DFT results

Formula  Space group  Method  Directionally averaged Drude plasma energy [eV]
L1₂-ordered Pt$_3$Ag  -  r²SCAN, from the Fermi surface  6.48
cubic ScPt$_2$  Fd$\bar{3}$m, #227  r²SCAN, from the Fermi surface  3.90
tetragonal KIn$_4$  I4/mmm, #139  r²SCAN+rVV10, from the Fermi surface  4.63
trigonal LiHf$_3$S$_6$  P$\bar{3}$m1, #164  r²SCAN+rVV10, from the Fermi surface  2.74